Simulation summary

When InSbTe3 (space group C2/m) is calculated with PBE+D3(BJ), the unit cell dimension a is 19.89 Å, the b-axis lattice constant is 4.287 Å, the c-axis lattice parameter is 7.298 Å, the mass per unit volume is 6.674 g/cm^3, the nearest-neighbor distance averaged over all atoms is 2.975 Å and the β (conventional cell) is 97.90 °.
When a sheet of SnGeSb4Te8 (space group C2/m) (2 layers) is calculated with rev-vdW-DF2, the nearest-neighbor distance averaged over all atoms is 3.022 Å, the thickness t measured between outermost atomic centres is 24.80 Å and the average interlayer distance d is 13.77 Å.